Computed values

According to LAK on r2SCAN geometries, an O atom (bonded to 2 In and 1 Ga at 1.86 to 2.15 Å) in amorphous InGaZnO4 (cooled at 270 K/ps) (defect-free, quenched sample 1) (remark: such values missed their lab check; a learned potential made the glass) has an electric quadrupole coupling constant C_Q of the O-17 nucleus of 3.39 MHz.
According to HSE06 on r2SCAN geometries, an O atom (bonded to 3 In and 1 Zn; to 2 In and 2 Zn without the defect; 2.85 Å from the defect) at an O vacancy holding two H (charge 0; as two H on metals; the missing O was bonded to 2 In and 2 Zn; nearest metals In at 2.1 Å, Zn at 2.2 Å, Zn at 2.3 Å, In at 2.3 Å and Zn at 3.3 Å) in amorphous ternary oxide containing indium and zinc in a mole ratio of 2 to 1 (remark: such values missed their lab check; a learned potential made the glass) has an electric quadrupole coupling constant C_Q of the O-17 nucleus of 3.14 MHz.
According to LAK on r2SCAN geometries, an O atom (bonded to 1 In and 2 Ga at 1.80 to 2.10 Å) in amorphous 2:2:1 indium-gallium-zinc oxide (defect-free, quenched sample 3) (remark: such values missed their lab check; a learned potential made the glass) has an electric quadrupole coupling constant C_Q of the O-17 nucleus of 4.52 MHz.
At the HSE06 on r2SCAN geometries level, an O atom (bonded to 3 In and 1 Zn; 3.13 Å from the defect) at an O vacancy holding one H (charge -1; as H on metal; the missing O was bonded to 1 Ga and 2 Zn; nearest metals Zn at 2.0 Å, Zn at 2.0 Å, Ga at 2.1 Å, In at 2.6 Å and Ga at 3.3 Å) in amorphous In-Ga-Zn oxide (In:Ga:Zn = 5:1:3) (remark: such values missed their lab check; a learned potential made the glass; metals trap two of the electrons, and in HSE06 such forms are almost never as stable as charge +1) shows an electric quadrupole coupling constant C_Q of the O-17 nucleus of 2.57 MHz.
According to HSE06 on r2SCAN geometries, an O atom (bonded to 1 In and 2 Ga; 3.05 Å from the defect) at an O vacancy holding one H (charge -1; as H on metal; the missing O was bonded to 2 In and 1 Ga; nearest metals In at 1.8 Å, In at 2.2 Å, Ga at 2.9 Å, Ga at 3.2 Å and Ga at 3.2 Å) in amorphous ternary oxide containing indium and gallium in a mole ratio of 2 to 1 (remark: such values missed their lab check; a learned potential made the glass; it may ionize in a larger cell; metals trap two of the electrons, and in HSE06 such forms are almost never as stable as charge +1) has an electric quadrupole coupling constant C_Q of the O-17 nucleus of 5.90 MHz.
According to LAK on r2SCAN geometries, an O atom (bonded to 2 In and 1 Ga; to 3 In and 1 Ga without the defect; 2.82 Å from the defect) at an O vacancy holding one H (charge +1; as H on metal; the missing O was bonded to 1 In and 2 Ga; nearest metals Ga at 1.8 Å, Ga at 2.2 Å, In at 2.3 Å, In at 3.2 Å and Ga at 3.2 Å) in amorphous ternary oxide containing indium and gallium in a mole ratio of 3 to 1 (remark: such values missed their lab check; a learned potential made the glass) has an electric quadrupole coupling constant C_Q of the O-17 nucleus of -3.25 MHz.
At the HSE06 on r2SCAN geometries level, an O atom (bonded to 1 In and 3 Zn; to 2 In and 2 Zn without the defect; 3.49 Å from the defect) at interstitial H (charge +1; as a hydroxyl; nearest metals Zn at 2.3 Å, In at 2.5 Å, Zn at 2.7 Å, Zn at 2.7 Å and Zn at 2.8 Å) in amorphous ternary oxide containing indium and zinc in a mole ratio of 1 to 3 (remark: such values missed their lab check; a learned potential made the glass; includes a lasting rearrangement of the glass) shows an electric quadrupole coupling constant C_Q of the O-17 nucleus of 3.47 MHz.
At the DFT-r2SCAN level, an O atom (bonded to 2 Ga; to 1 In and 2 Ga without the defect; 2.71 Å from the defect) at an O vacancy holding one H (charge -1; as H on metal; the missing O was bonded to 1 In, 1 Ga and 2 Zn; nearest metals Zn at 2.0 Å, Ga at 2.0 Å, In at 2.1 Å, Zn at 2.3 Å and Zn at 3.4 Å) in amorphous 1:1:2 indium-gallium-zinc oxide (remark: such values missed their lab check; a learned potential made the glass; it may ionize in a larger cell; metals trap two of the electrons, and in HSE06 such forms are almost never as stable as charge +1) shows an electric quadrupole coupling constant C_Q of the O-17 nucleus of -4.65 MHz and an electric field gradient asymmetry parameter of 0.77.
According to r2SCAN with semicore states, an O atom (bonded to 1 In, 1 Ga and 2 Zn at 1.88 to 2.22 Å) in amorphous 4:1:1 indium-gallium-zinc oxide (defect-free, quenched sample 4) (remark: such values missed their lab check; a learned potential made the glass) has an electric quadrupole coupling constant C_Q of the O-17 nucleus of -3.33 MHz.
According to HSE06 on r2SCAN geometries, an O atom (bonded to 4 In; 3.40 Å from the defect) at an O vacancy holding one H (charge -1; as H on metal; the missing O was bonded to 4 In; nearest metals In at 1.7 Å, In at 2.2 Å, In at 2.3 Å, In at 2.6 Å and In at 3.7 Å) in amorphous 5:1:6 indium-gallium-zinc oxide (remark: such values missed their lab check; a learned potential made the glass; it may ionize in a larger cell; metals trap two of the electrons, and in HSE06 such forms are almost never as stable as charge +1) has an electric quadrupole coupling constant C_Q of the O-17 nucleus of -1.51 MHz.
At the HSE06 on r2SCAN geometries level, an O atom (bonded to 2 In and 2 Zn at 1.95 to 2.31 Å) in amorphous In-Ga-Zn oxide (In:Ga:Zn = 1:1:4) (defect-free, quenched sample 1) (remark: such values missed their lab check; a learned potential made the glass) shows an electric quadrupole coupling constant C_Q of the O-17 nucleus of 2.82 MHz.
At the LAK on r2SCAN geometries level, an O atom (bonded to 2 In, 1 Ga and 1 Zn at 1.91 to 2.49 Å) in amorphous In-Ga-Zn oxide (In:Ga:Zn = 1:2:1) (defect-free, quenched sample 4) (remark: such values missed their lab check; a learned potential made the glass; the sign means little, as η is near 1) shows an electric quadrupole coupling constant C_Q of the O-17 nucleus of -2.88 MHz.
At the DFT-r2SCAN level, an O atom (bonded to 3 Ga at 1.87 to 1.91 Å) in amorphous In-Ga-Zn oxide (In:Ga:Zn = 1:3:6) (defect-free, quenched sample 3) (remark: such values missed their lab check; a learned potential made the glass) shows an electric quadrupole coupling constant C_Q of the O-17 nucleus of 5.63 MHz and an electric field gradient asymmetry parameter of 0.35.
According to HSE06 on r2SCAN geometries, an O atom (bonded to 4 In; 3.45 Å from the defect) at interstitial H (charge -1; as H on metal; nearest metals Ga at 1.5 Å, In at 2.3 Å, In at 2.9 Å, In at 3.1 Å and In at 3.3 Å) in amorphous In-Ga-Zn oxide (In:Ga:Zn = 2:1:1) (remark: such values missed their lab check; a learned potential made the glass; usually not the lowest form at this charge; includes a lasting rearrangement of the glass) has an electric quadrupole coupling constant C_Q of the O-17 nucleus of 1.61 MHz.
At the DFT-r2SCAN level, an O atom (bonded to 4 In at 2.10 to 2.27 Å) in amorphous 3:1:2 indium-gallium-zinc oxide (defect-free, quenched sample 7) (remark: such values missed their lab check; a learned potential made the glass) shows an electric quadrupole coupling constant C_Q of the O-17 nucleus of 2.23 MHz and an electric field gradient asymmetry parameter of 0.77.
At the LAK on r2SCAN geometries level, an O atom (bonded to 4 Zn; 3.84 Å from the defect) at an O vacancy (charge +2; the missing O was bonded to 4 Zn; nearest metals Zn at 2.1 Å, Zn at 2.3 Å, Zn at 2.3 Å, Zn at 2.4 Å and Zn at 2.9 Å) in amorphous Ga-Zn oxide (Ga:Zn = 1:5) (remark: such values missed their lab check; a learned potential made the glass) shows an electric quadrupole coupling constant C_Q of the O-17 nucleus of 1.44 MHz.